| crystal | case | theory | result |
|---|---|---|---|
| the second intermediate in the aqueous cleavage of the Si-Ge bond of Si(GeH3)(OH)2-GeH3 (a cluster model of SiGe) by H2F3⁻ | 3 further explicit waters, etchant at 1 mol/L, associative path; at this point: adduct | B3LYP-D4/C-PCM | Si-Ge bond distance (bond to the leaving group) 2.407 Å; new-bond length d(Si–F) 1.829 Å; angle between the newly formed bond and the leaving-group bond 89 degrees |
| gaseous Si(GeH3)Cl3⁻ | doublet, anion of: trichloro(germyl)silane | ωB97X-D3(BJ) | Si–Ge interatomic distance 2.370 Å; center-to-ligand d_min(Si–Cl) 2.117 Å; maximum Si–Cl distance (central atom to ligand) 2.273 Å; θ_min(Cl–Si–Cl) 97 degrees; widest Cl–Si–Cl angle 160 degrees; min ∠Cl-Si-Ge 95 degrees |
| the second intermediate in the aqueous cleavage of the Si-Ge bond of Si(SiH3)2(OH)-GeH3 (a cluster model of SiGe) by HF | 3 further explicit waters, etchant at 1 mol/L, associative path; at this point: with the bond broken and a new group on the center | B3LYP-D4/C-PCM | Si-Ge bond distance (bond to the leaving group) 4.192 Å; new-bond length d(Si–F) 1.655 Å; angle between the newly formed bond and the leaving-group bond 102 degrees |
| third transition state in the aqueous cleavage of the Si-Ge bond of Si(OSiH3)3-GeH3 (a cluster model of SiGe under its native oxide) by HF | 3 further explicit waters, etchant at 1 mol/L, associative path; at this point: H transfer | B3LYP-D4/C-PCM | Si-Ge bond distance (bond to the leaving group) 4.026 Å; imaginary frequency (absolute value) 482 cm-1 |
| first transition state in the aqueous oxidation of the Si-Ge bond of Si(OSiH3)2(GeH3)-GeH3 (a cluster model of SiGe under its native oxide) by peracetic acid | 3 further explicit waters, etchant at 1 mol/L, multistep oxidation; at this point: Si-O forms and H transfer | B3LYP-D4/C-PCM | Si-Ge bond distance (bond to the leaving group) 2.396 Å; imaginary frequency (absolute value) 183 cm-1; Si···O distance for the bond being formed 2.214 Å; angle between the incoming and leaving groups at the reaction center 81 degrees |
| first transition state (TS1) along the pathway by which HF breaks the Si–Ge bond of Si(GeH3)F2-GeH3 (a cluster representing SiGe) in water | 3 further explicit waters, etchant at 1 mol/L, associative path; at this point: Si-F forms and H transfer | B3LYP-D4/C-PCM | Si-Ge bond distance (bond to the leaving group) 2.391 Å; imaginary frequency (absolute value) 156 cm-1; Si···F distance for the bond being formed 2.416 Å; angle between the incoming and leaving groups at the reaction center 79 degrees |
| SiH(GeH3)F-GeH3 in water | dash indicates the target bond, before onset of attack | B3LYP-D4/C-PCM | Si-Ge bond distance (bond to the leaving group) 2.393 Å |
| the second transition state in the aqueous cleavage of the Si-Ge bond of Si(GeH3)(OH)2-GeH3 (a cluster model of SiGe) by F⁻ | 3 further explicit waters, etchant at 1 mol/L, associative path; at this point: Si-Ge breaks | B3LYP-D4/C-PCM | Si-Ge bond distance (bond to the leaving group) 2.944 Å; imaginary frequency (absolute value) 64 cm-1 |